Calculated properties

The Rh_Al defect in InAlP2 (P-4m2) (with the pure elements as reservoirs) was studied in rev-vdW-DF2 with HSE06 band edges (remark: a lower state may be missing; not checked against measurements), where its ΔH_f (E_F = E_VBM + E_g/2) equals 2.11 eV and its most stable charge state with the Fermi level at midgap equals 0.00 e.

Within hybrid DFT (HSE06), the Ba_Si defect in zirconium orthosilicate (I41/amd) (with the pure elements as reservoirs) (remark: not checked against measurements) is found to have a ΔH_f (E_F = E_VBM + E_g/2) of 8.89 eV, a most stable charge state with the Fermi level at midgap of -2 e, a formation energy (charge +3, Fermi level at VBM) of 5.89 eV, a formation energy (charge +1, Fermi level at VBM) of 7.95 eV, a formation energy (charge 0, Fermi level at VBM) of 9.40 eV and a formation energy (charge -2, Fermi level at VBM) of 15.35 eV.

The Ir_Al defect in Al4Sb3As (P-43m) (an ordered alloy, with the pure elements as reservoirs) was studied in rev-vdW-DF2 with HSE06 band edges (remark: a lower state may be missing; not checked against measurements), where its ΔH_f (E_F = E_VBM + E_g/2) equals 2.26 eV and its most stable charge state with the Fermi level at midgap equals 0.00 e.

Within rev-vdW-DF2 with HSE06 band edges, the Sr_Ti defect in tetragonal perovskite barium titanium oxide (with the pure elements as reservoirs) (remark: the perfect host is probably unstable at 0 K; not checked against measurements) is found to have a ΔH_f (E_F = E_VBM + E_g/2) of 4.96 eV and a most stable charge state with the Fermi level at midgap of -2 e.

The Ba_Hf defect in CdI2-type hafnium disulphide (with the pure elements as reservoirs) was studied in r²SCAN+rVV10 with HSE06 band edges (remark: not checked against measurements), where its ΔH_f (E_F = E_VBM + E_g/2) equals 3.04 eV and its most stable charge state with the Fermi level at midgap equals 0.00 e.

Within rev-vdW-DF2 with HSE06 band edges, the Na_Al defect in InAl3P4 (P-43m) (an ordered alloy, with the pure elements as reservoirs) (remark: not checked against measurements) is found to have a ΔH_f (E_F = E_VBM + E_g/2) of 2.96 eV and a most stable charge state with the Fermi level at midgap of -2 e.

Within r²SCAN with HSE06 band edges, Ba on Ti's site in cubic SrTiO3 (Pm-3m) (with the pure elements as reservoirs) (remark: not converged with the cell's size; not checked against measurements) is found to have a ΔH_f (E_F = E_VBM + E_g/2) of 9.28 eV and a most stable charge state with the Fermi level at midgap of -2 e.

The Br_O defect in α-molybdic oxide (Pnma) (on the 4c site with 1 Mo neighbours at a mean 1.67 Å, with the pure elements as reservoirs) was studied in r²SCAN+rVV10 with HSE06 band edges (remark: a lower state may be missing; not converged with the cell's size; not checked against measurements), where its ΔH_f (E_F = E_VBM + E_g/2) equals 1.92 eV and its most stable charge state with the Fermi level at midgap equals 1 e.

The Pd_Ge defect in Ge4Se3S (P-1) (an ordered alloy, on the 2i site with 1 S + 2 Se neighbours at a mean 2.53 Å, with the pure elements as reservoirs) was studied in rev-vdW-DF2 with HSE06 band edges (remark: not checked against measurements), where its ΔH_f (E_F = E_VBM + E_g/2) equals 0.76 eV and its most stable charge state with the Fermi level at midgap equals -2 e.

Within hybrid DFT (HSE06), the K_i defect in hafnium zirconate (P21) (an ordered alloy, with the pure elements as reservoirs) (remark: a lower state may be missing; not checked against measurements) is found to have a ΔH_f (E_F = E_VBM + E_g/2) of 5.84 eV, a most stable charge state with the Fermi level at midgap of 1 e, a formation energy (charge +1, Fermi level at VBM) of 2.97 eV and a formation energy (charge 0, Fermi level at VBM) of 7.67 eV.

Within rev-vdW-DF2 with HSE06 band edges, Co on Ta's site in ferroelectric LiTaO3 (R3c) (with the pure elements as reservoirs) (remark: not checked against measurements) is found to have a ΔH_f (E_F = E_VBM + E_g/2) of 8.15 eV and a most stable charge state with the Fermi level at midgap of -2 e.

The Pd_Pb defect in galena (lead sulphide) (Fm-3m) (with the pure elements as reservoirs) was studied in r²SCAN+rVV10 with HSE06 band edges (remark: not checked against measurements), where its ΔH_f (E_F = E_VBM + E_g/2) equals 1.70 eV and its most stable charge state with the Fermi level at midgap equals -2 e.